[LC-ωPBE-D3(BJ)/SMD//B3LYP-D4 with no outer waters] ligand substitution in water (C₂H₆O₇P₂²⁻ + [In(H₂O)₆]³⁺ ⇌ [In(C₂H₆O₇P₂)(H₂O)₄]⁺ + 2 H₂O), ligand, in any protonation state: 1-hydroxyethane-1,1-diphosphonate (remark: the same calculation in ωB97M-V/SMD missed its lab check; the method's mean absolute error on like measurements is 8.8 log units): binding constant expressed as log10 K at 25 °C = 22.3